Calculated properties

r2SCAN with HSE06 band edges gives Fe on Ti's site in tetragonal BaTiO3 (P4mm) (remark: the perfect host is probably unstable at 0 K; a charge may not be stable; this method missed its lab check on levels) an E_ZPL (electron capture, initial charge 0) of 2.15 eV, a reorganisation energy λ for electron capture by a centre of charge 0 of 1.29 eV, a mean energy of the phonons coupled to electron capture by a center of charge 0 of 69 meV, a lower limit of the Huang-Rhys parameter for electron capture at q = 0 of 18.7, a classical barrier for nonradiative electron capture in the 0 charge state of 0.14 eV and an emission linewidth at 300 K for electron capture by the 0 charge state of 0.75 eV.
rev-vdW-DF2//r2SCAN+rVV10 predicts that the etch step (*N)2(*NH)SiF + HF(g) → (*N)2SiF2···*NH2 (HF adding across the Si-N back bond (to *NH); biaxially strained by -4%) on (0001)-oriented β-Si3N4 covered by NH2 and NH species at respective areal densities of 6.0 and 6.0 per nm² (in-plane cell area of 1.38 nm²) (remark: r2SCAN+rVV10 missed its lab check on barriers; a lower path may exist) has a ΔE‡ relative to the adsorbed reactants of 1.32 eV, an ETS (relative to separated reactants) of 0.85 eV and a reverse barrier height of 0.56 eV.
r2SCAN gives Ge (Fd-3m) (pure shear stress on the (110) plane in the [001] direction) (remark: on a k-mesh that may miss the band edges) a theoretical Eg at 0% strain in shear of 0.31 eV, a theoretical Eg at 1.4% strain in shear of 0.24 eV, a theoretical Eg at 3.5% strain in shear of 0.00 eV, a theoretical Eg at 7% strain in shear of 0.00 eV, a theoretical Eg at 10.5% strain in shear of 0.00 eV and a theoretical Eg at 14% strain in shear of 0.00 eV.
r2SCAN gives C on Ga's site in zinc-blende GaP (F-43m) (charge -1, C relaxed off the site) an off-center displacement of C of 0.84 Å.
r2SCAN+rVV10 predicts that RuO4 on clean NiSi(010) (Pnma setting, b the shortest axis) (not dissociated, surface concentration 0.89E14 cm-2) (remark: partly dissociated, with a bond stretched by over 18%; the thin slab distorts; the surface is metastable, as it has a lower form; at best metastable, as a reacted form is lower in r2SCAN+rVV10) has a minimum Ru-Ni distance between adsorbate Ru and surface Ni of 2.76 Å, a minimum O-Ni distance between adsorbate O and surface Ni of 1.84 Å, a minimum O-Si distance between adsorbate O and surface Si of 1.60 Å and a maximum adsorption-induced Ru–O bond length change of 0.394 Å.
RPBE-D3(0) on r2SCAN+rVV10 geometries gives one Cl2 molecule on free-standing graphene with a six-atom hole (one ring) whose 6 rim atoms are replaced by N (remark: r2SCAN+rVV10 missed its lab check on the few such cases measured) an adsorption energy E_ads in the physisorbed state (negative when bound) of -0.310 eV and a ΔE (in-pore well, vs. free gas) of 0.526 eV.
RPBE predicts that an C atom in an interstitial site of the asymmetric 22° (10 -9 -1 7)/(5 -11 6 7) GB in hcp Ru (ML-potential energy ranking 20 of 101 (1 = lowest energy), solute loading 0.84 atoms per nm²) (remark: not checked against measurements) has a segregation energy vs. lowest-energy bulk site in Ru (E_seg < 0: bound) of -1.16 eV.
PBEsol gives P42/nmc-phase Hf0.5Zr0.5O2 with 12.5% Nb cation substitution compensated by vacancies on 3.12% of the cation sites (unstressed, disorder represented by a single Zr14Hf13Nb4O64 quasirandom cell) (remark: not checked against measurements; the tetragonal cell is distorted, and is tetragonal only on average) a short lattice constant of the pseudocubic cell of 5.047 Å, an intermediate pseudocubic lattice constant of 5.060 Å and a maximum pseudocubic lattice parameter of 5.184 Å.
rev-vdW-DF2 predicts that N loss from TiNI3* to give TiI3* and N* on N/Ti-terminated TiN(100) (remark: this method puts whole depositions too far uphill) has a surface reaction energy ΔE, each adsorbate in its own cell of 2.48 eV.
r2SCAN gives a Ga atom (bonded to 4 O; 3.28 Å from the defect) at an O vacancy holding two H (charge 0; as two H on metals; the missing O was bonded to 2 In and 1 Zn; nearest metals In at 2.0 Å, Zn at 2.3 Å, In at 2.4 Å, Ga at 2.8 Å and Ga at 3.4 Å) in non-crystalline In–Ga–Zn oxide with [In]:[Ga]:[Zn] = 3:2:1 (remark: not checked against measurements; a learned potential made the glass; with the core hole its sign may differ) an initial-state chemical shift of the Ga 1s binding energy from its mean in the defect-free film of -0.43 eV and a Ga 1s binding energy shift without final-state effects, relative to the same atom in the absence of the defect of 0.23 eV.
CCSD(T)//PBE0-D3(BJ) gives the gas-phase reaction Al(CH3)ClI → AlI + CH3Cl (remark: the same calculation in ωB97M-V missed its lab check on main-group barriers) a single-step activation enthalpy at 298 K of 427.0 kJ mol⁻¹.
r2SCAN on HSE06 geometries gives C_Si–N_O in α-quartz SiO2 (charge 0, spin 1/2, about C1 symmetry, nucleus: O with 2 Si at 1.61 Å, 2.74 Å from the atom with the most spin) a ¹⁷O NQCC of -5.17 MHz and an atomic spin population (Voronoi partitioning) of 0.031 electrons.